Calculated properties

- cubic GaP (gallium phosphide) (F-43m), In substituting for Ga at the (111) coherent twin boundary, twinned by rotation, not reflection, net charge 0: PBEsol on rescaled r2SCAN geometries (VASP) (remark: not checked against measurements) segregation energy at the site closest to the fault plane (negative = bound) -0.023 eV
- Ru (P63/mmc), Mo on Ru's site at the coherent twin boundary on (10-12): RPBE on r2SCAN geometries (remark: not checked against measurements) segregation energy E_seg at the fault-plane site with the smaller atomic volume, negative if segregation is favourable 0.009 eV, minimum segregation energy among sites near the fault, negative if attractive -0.231 eV
- hexagonal GaN (gallium nitride) (P63mc), Mg_Ga at the (0001) I1 stacking fault, q = -1: PBEsol on r2SCAN geometries (remark: not checked against measurements) dopant segregation energy at the site closest to the fault plane, taken from the side of the polar fault with the lower dopant energy, negative values meaning segregation is favored 0.085 eV, dopant segregation energy at the most favorable site near the fault, taken from the side of the polar fault with the lower dopant energy, negative values meaning segregation is favored 0.003 eV
- hexagonal AlN (aluminum nitride) (P63mc), Y_Al at the (0001) I1 stacking fault, q = 0: HSE06 on r2SCAN geometries (remark: not checked against measurements) segregation energy at the site closest to the fault plane (negative = bound) -0.087 eV
- P substituted for one Ta atom 0.6 Å beneath the N-terminated (10-11) surface of ε-TaN, P moves off-site on relaxation: BEEF-vdW on rescaled rev-vdW-DF2 geometries (remark: the same calculation in rev-vdW-DF2 missed its lab check on pure metals; reference state: metastable, as a structure with a displaced host atom lies lower) energy of the impurity at this site relative to the same kind of site 3.7 Å deep (negative means more stable here) -4.51 eV
- InAs (F-43m), S on As's site at the antiphase boundary on (110), after sliding sideways from the ideal structure, charge +1: r2SCAN meta-GGA (remark: not checked against measurements; the reference site may not be converged) segregation energy at the site closest to the fault plane (negative = bound) 0.516 eV, minimum segregation energy among sites near the fault, negative if attractive -0.073 eV
- cubic AlSb (aluminum antimonide) (F-43m), Tl_Al at the (111) intrinsic stacking fault, q = 0: HSE06 on r2SCAN geometries (VASP) (remark: not checked against measurements) segregation energy at the site closest to the fault plane (negative = bound) -0.013 eV
- cubic Au (gold) (Fm-3m), Ge substituting for Au at the (111) coherent twin boundary: RPBE on r2SCAN geometries (remark: not checked against measurements) segregation energy at the site closest to the fault plane (negative = bound) -0.021 eV
- cubic RuAl (ruthenium aluminide) (Pm-3m), Ge substituting for Al at the (110) antiphase boundary, 1/2[1-11] translation, with the structure then moved off ideal parallel to the fault plane: RPBE on r2SCAN geometries (remark: not checked against measurements) segregation energy at the site closest to the fault plane (negative = bound) 0.087 eV, minimum segregation energy among sites near the fault, negative if attractive 0.014 eV
- Rh (Fm-3m), Mo on Rh's site at the coherent twin boundary on (111): r2SCAN meta-GGA (remark: not checked against measurements) segregation energy at the site closest to the fault plane (negative = bound) -0.073 eV, minimum segregation energy among sites near the fault, negative if attractive -0.104 eV
- cubic Mo (molybdenum) (Im-3m), As_Mo at the unstable stacking fault along the 1/2[11-1] slip path on (112): r2SCAN meta-GGA (remark: not checked against measurements) segregation energy at the site closest to the fault plane (negative = bound) -1.147 eV
- Re (P63/mmc), interstitial He at the I2 stacking fault on (0001): r2SCAN meta-GGA (remark: not checked against measurements) minimum segregation energy over the fault sites (E_seg < 0 when bound) 0.050 eV, minimum segregation energy among sites near the fault, negative if attractive 0.017 eV
- single B dopant replacing a host atom 2.5 Å under the Cu(110) surface: BEEF-vdW on rescaled rev-vdW-DF2 geometries (remark: the same calculation in rev-vdW-DF2 missed its lab check on pure metals; reference state: a whole plane shifted sideways, so it may depend on the slab's size) energy of the impurity at this site relative to the same kind of site 3.7 Å deep (negative means more stable here) -0.07 eV
- cubic Ir (iridium) (Fm-3m), Ge_Ir at the unstable stacking fault along the 1/6[11-2] slip path on (111): RPBE on r2SCAN geometries (remark: not checked against measurements) segregation energy at the site closest to the fault plane (negative = bound) -0.256 eV
- (0001) face of titanium with one tantalum atom incorporated substitutionally in its first atomic layer: rev-vdW-DF2 (remark: this method missed its lab check on pure metals; magnetic, but relaxed without spin; reference state: magnetic, but relaxed without spin) energy of the impurity at this site relative to the same kind of site 4.5 Å deep (negative means more stable here) 0.15 eV
- cubic ZnSe (zinc selenide) (F-43m), Li interstitial at the (111) ISF, q = +1: r2SCAN meta-GGA (remark: not checked against measurements) minimum segregation energy over sites in the planar fault, for the side of the polar fault on which the defect has the lower energy, negative if bound to the fault 0.010 eV, dopant segregation energy at the most favorable site near the fault, taken from the side of the polar fault with the lower dopant energy, negative values meaning segregation is favored 0.005 eV
- cubic CdTe (cadmium telluride) (F-43m), Li interstitial at the (111) ISF, q = +1: r2SCAN meta-GGA (remark: not checked against measurements) minimum segregation energy over sites in the planar fault, for the side of the polar fault on which the defect has the lower energy, negative if bound to the fault 0.129 eV, dopant segregation energy at the most favorable site near the fault, taken from the side of the polar fault with the lower dopant energy, negative values meaning segregation is favored 0.004 eV
- cubic Ta (tantalum) (Im-3m), La_Ta at the unstable stacking fault along the 1/2[1-11] slip path on (110): RPBE on r2SCAN geometries (remark: not checked against measurements) segregation energy at the site closest to the fault plane (negative = bound) -0.457 eV
- one B atom filling a single Si vacancy 3.0 Å beneath the Co/Si-terminated (100) facet of CoSi: rev-vdW-DF2 (remark: this method missed its lab check on pure metals) energy of the impurity at this site relative to the same kind of site 4.4 Å deep (negative means more stable here) 0.01 eV
- cubic GaSb (gallium antimonide) (F-43m), Na interstitial at the (111) ISF, q = +1: HSE06 on r2SCAN geometries (remark: not checked against measurements) minimum segregation energy over sites in the planar fault, for the side of the polar fault on which the defect has the lower energy, negative if bound to the fault -0.241 eV
- ZnO (P63mc), Cd on Zn's site at the I2 stacking fault on (0001), charge 0: PBEsol on r2SCAN geometries (remark: not checked against measurements) segregation energy at the site closest to the fault plane (negative = bound) -0.017 eV
- cubic Al3Sc (scandium trialuminide) (Pm-3m), Nb replacing Sc at an intrinsic superlattice stacking fault with (111) fault plane, 1/3[-1-12] translation across the fault plane: PBEsol on r2SCAN geometries (remark: not checked against measurements; the reference site may not be converged) segregation energy at the site closest to the fault plane (negative = bound) 0.031 eV, minimum segregation energy among sites near the fault, negative if attractive -0.050 eV
- C in place of one Ti atom 2.2 Å below the TiN(100) surface, C relaxes off the site: r2SCAN+rVV10 on rescaled rev-vdW-DF2 geometries (remark: the same calculation in rev-vdW-DF2 missed its lab check on pure metals; metastable, as a structure with a displaced host atom lies over 1 eV lower; reference state: run without spin, though it may be magnetic) energy of the impurity at this site relative to the same kind of site 4.2 Å deep (negative means more stable here) -0.14 eV
- hexagonal SiC (silicon carbide) (P63mc), one Sb atom replacing one Si atom at the (3,1)-type single Shockley SF on (0001), polytype 4H, Zhdanov numbers along the outward normal of the Si face, net charge +1: HSE06 on r2SCAN geometries (VASP) (remark: not checked against measurements; uncertain by about 0.005 eV from the potential step across the fault) segregation energy (on the site nearest the fault plane, negative if bound, from the bulk's hexagonal site, from the side of the polar fault on which the guest's energy is lower) 0.057 eV, segregation energy (on the lowest site near the fault, negative if bound, from the bulk's hexagonal site, from the side of the polar fault on which the guest's energy is lower) 0.024 eV